{"compound": "In5As4Sb", "space_group": "I-4m2", "method": "PBEsol", "remark": "doubtful", "elastic tensor component C44 [GPa]": 31.59, "Poisson's ratio (Voigt–Reuss–Hill average)": 0.303, "empirical-model Hv [GPa]": 3.600, "longitudinal wave speed c_L in a polycrystal [km s⁻¹]": 3.878, "isotropic aggregate V_S [km s⁻¹]": 2.062, "Debye temperature Θ_D from the average sound velocity [K]": 222.1}
{"compound": "In1 O3 Sc1", "space_group": "R-3", "method": "r²SCAN+rVV10", "hole effective mass m_h* harmonically averaged over directions [m_e]": 1.836, "shear modulus (VRH average) [GPa]": 77.96, "E_Hill [GPa]": 205.4, "elastic tensor component C11 [GPa]": 318.7, "elastic tensor component C12 [GPa]": 164.3}